V5W3 (Cmmm) by r2SCAN meta-GGA -> electrons per atom (filled shells, V 3d) 3.9, band centre from the Fermi level (filled shells, V 3d) -1.42 eV, electrons per atom (filled shells, W 5d) 5.1, band centre from the Fermi level (filled shells, W 5d) -2.33 eV
C16H14N2S3 (P-1) by r²SCAN+rVV10 -> electrons per atom (filled shells, S 3p) 3.9, band centre from the valence band top (filled shells, S 3p) -3.01 eV
La5Pb3S (P6_3/mcm) by r2SCAN meta-GGA -> electrons per atom (filled shells, La 5d) 2.0, band centre from the Fermi level (filled shells, La 5d) -1.98 eV, electrons per atom (filled shells, La 4f) 0.1, band centre from the Fermi level (filled shells, La 4f) -1.49 eV, electrons per atom (filled shells, Pb 6s) 1.5, band centre from the Fermi level (filled shells, Pb 6s) -8.33 eV
SrFe2AsP (I4mm) by r2SCAN meta-GGA -> electrons per atom (filled shells, P 3p) 4.3, band centre from the Fermi level (filled shells, P 3p) -3.87 eV
K2AuNbSe4 (Fddd) by r²SCAN+rVV10 -> electrons per atom (filled shells, K 3p) 6.0, band centre from the valence band top (filled shells, K 3p) -13.76 eV, electrons per atom (filled shells, Au 5d) 9.6, band centre from the valence band top (filled shells, Au 5d) -3.70 eV, electrons per atom (filled shells, Nb 4d) 4.1, electrons per atom (filled shells, Se 4p) 4.6
V3GaN (Pm-3m) by r2SCAN meta-GGA -> electrons per atom (filled shells, V 3d) 3.8, band centre from the Fermi level (filled shells, V 3d) -2.04 eV, electrons per atom (filled shells, Ga 4s) 1.2, band centre from the Fermi level (filled shells, Ga 4s) -7.47 eV, electrons per atom (filled shells, Ga 4p) 2.7, band centre from the Fermi level (filled shells, Ga 4p) -3.01 eV
Pd5AgAs2 (Immm) by r2SCAN meta-GGA -> electrons per atom (filled shells, Pd 4d) 9.2, band centre from the Fermi level (filled shells, Pd 4d) -3.03 eV, electrons per atom (filled shells, Ag 4d) 9.9, band centre from the Fermi level (filled shells, Ag 4d) -4.13 eV, electrons per atom (filled shells, As 4s) 1.6, band centre from the Fermi level (filled shells, As 4s) -11.99 eV
FeIrAs4 (P2/m) by r2SCAN meta-GGA -> electrons per atom (filled shells, Fe 3d) 7.0, band centre from the Fermi level (filled shells, Fe 3d) -1.88 eV, electrons per atom (filled shells, Ir 5d) 7.9, band centre from the Fermi level (filled shells, Ir 5d) -3.59 eV, electrons per atom (filled shells, As 4s) 1.7, band centre from the Fermi level (filled shells, As 4s) -11.43 eV
CuCo5Te8 (F-43m) by r2SCAN meta-GGA -> electrons per atom (filled shells, Te 5p) 4.3, band centre from the Fermi level (filled shells, Te 5p) -3.58 eV
TiPt8Zn2 (C2/m) by r2SCAN meta-GGA -> electrons per atom (filled shells, Ti 3d) 2.7, band centre from the Fermi level (filled shells, Ti 3d) -2.92 eV, electrons per atom (filled shells, Pt 5d) 9.0, band centre from the Fermi level (filled shells, Pt 5d) -3.47 eV, electrons per atom (filled shells, Zn 3d) 10, band centre from the Fermi level (filled shells, Zn 3d) -7.34 eV
C15H14BrNO (P1) by r²SCAN+rVV10 -> electrons per atom (filled shells, N 2p) 3.5, band centre from the valence band top (filled shells, N 2p) -3.73 eV, electrons per atom (filled shells, Br 4p) 5.0, band centre from the valence band top (filled shells, Br 4p) -2.89 eV
Ti3Mo2Pt (P4/mmm) by r2SCAN meta-GGA -> electrons per atom (filled shells, Ti 3d) 2.8, band centre from the Fermi level (filled shells, Ti 3d) -1.71 eV, electrons per atom (filled shells, Mo 4d) 5.5, band centre from the Fermi level (filled shells, Mo 4d) -1.72 eV, electrons per atom (filled shells, Pt 5d) 8.9, band centre from the Fermi level (filled shells, Pt 5d) -4.07 eV
Cs3SnPS7 (P-1) by r²SCAN+rVV10 -> electrons per atom (filled shells, Cs 5p) 6.0, band centre from the valence band top (filled shells, Cs 5p) -7.38 eV, electrons per atom (filled shells, Sn 5s) 1.2, band centre from the valence band top (filled shells, Sn 5s) -7.75 eV, electrons per atom (filled shells, Sn 5p) 2.0, electrons per atom (filled shells, P 3p) 2.8
Y3RuIn5 (P-62m) by r2SCAN meta-GGA -> electrons per atom (filled shells, Y 4d) 2.0, band centre from the Fermi level (filled shells, Y 4d) -1.75 eV, electrons per atom (filled shells, Ru 4d) 7.5, band centre from the Fermi level (filled shells, Ru 4d) -1.42 eV, electrons per atom (filled shells, In 5s) 1.0, band centre from the Fermi level (filled shells, In 5s) -5.92 eV
MgRh2Ga (P4/mmm) by r2SCAN meta-GGA -> electrons per atom (filled shells, Rh 4d) 8.6, band centre from the Fermi level (filled shells, Rh 4d) -2.26 eV, electrons per atom (filled shells, Ga 4s) 1.1, band centre from the Fermi level (filled shells, Ga 4s) -7.20 eV, electrons per atom (filled shells, Ga 4p) 2.3, band centre from the Fermi level (filled shells, Ga 4p) -3.59 eV
Mn3Pt (I4/mmm) by r2SCAN meta-GGA -> electrons per atom (filled shells, Mn 3d) 5.6, band centre from the Fermi level (filled shells, Mn 3d) -3.37 eV, electrons per atom (filled shells, Pt 5d) 9.1, band centre from the Fermi level (filled shells, Pt 5d) -3.92 eV
SrMn2Sb2 (P-3m1) by r²SCAN+rVV10 -> electrons per atom (filled shells, Mn 3d) 5.4, band centre from the valence band top (filled shells, Mn 3d) -3.72 eV, electrons per atom (filled shells, Sb 5s) 1.7, band centre from the valence band top (filled shells, Sb 5s) -9.60 eV, electrons per atom (filled shells, Sb 5p) 4.6, band centre from the valence band top (filled shells, Sb 5p) -2.62 eV
Li3Cu3MnO8 (R-3m) by r²SCAN+U -> electrons per atom (filled shells, Cu 3d) 8.9, band centre from the valence band top (filled shells, Cu 3d) -4.52 eV, electrons per atom (filled shells, Mn 3d) 4.8, band centre from the valence band top (filled shells, Mn 3d) -3.65 eV, electrons per atom (filled shells, O 2p) 5.0, band centre from the valence band top (filled shells, O 2p) -2.52 eV
C10H17NO5S (P-1) by r²SCAN+rVV10 -> electrons per atom (filled shells, C 2p) 2.8, band centre from the valence band top (filled shells, C 2p) -4.32 eV, electrons per atom (filled shells, H 1s) 0.7, band centre from the valence band top (filled shells, H 1s) -4.76 eV, electrons per atom (filled shells, O 2p) 4.6, band centre from the valence band top (filled shells, O 2p) -3.69 eV
CrMnFeGe (Imm2) by r2SCAN meta-GGA -> electrons per atom (filled shells, Cr 3d) 5.1, band centre from the Fermi level (filled shells, Cr 3d) -2.27 eV, electrons per atom (filled shells, Mn 3d) 5.7, band centre from the Fermi level (filled shells, Mn 3d) -2.76 eV, electrons per atom (filled shells, Fe 3d) 6.8, band centre from the Fermi level (filled shells, Fe 3d) -2.72 eV
Ag5AlCl8 (I-4m2) by r²SCAN+rVV10 -> electrons per atom (filled shells, Ag 4d) 9.9, band centre from the valence band top (filled shells, Ag 4d) -2.54 eV, electrons per atom (filled shells, Al 3p) 1.5, electrons per atom (filled shells, Cl 3p) 5.5, band centre from the valence band top (filled shells, Cl 3p) -3.42 eV
RhAgZn2 (P4/mmm) by r2SCAN meta-GGA -> electrons per atom (filled shells, Rh 4d) 8.8, band centre from the Fermi level (filled shells, Rh 4d) -2.35 eV, electrons per atom (filled shells, Ag 4d) 9.9, band centre from the Fermi level (filled shells, Ag 4d) -5.42 eV, electrons per atom (filled shells, Zn 3d) 10, band centre from the Fermi level (filled shells, Zn 3d) -7.44 eV
C14H14S2 (P2_1/c) by r²SCAN+rVV10 -> electrons per atom (filled shells, C 2p) 3.1, electrons per atom (filled shells, H 1s) 0.7, band centre from the valence band top (filled shells, H 1s) -6.05 eV, electrons per atom (filled shells, S 3p) 4.1, band centre from the valence band top (filled shells, S 3p) -3.08 eV
HoCoSi (Pnma) by r2SCAN meta-GGA -> electrons per atom (filled shells, Ho 5d) 2.4, band centre from the Fermi level (filled shells, Ho 5d) -2.62 eV, electrons per atom (filled shells, Co 3d) 7.9, band centre from the Fermi level (filled shells, Co 3d) -1.90 eV, electrons per atom (filled shells, Si 3p) 3.0, band centre from the Fermi level (filled shells, Si 3p) -3.04 eV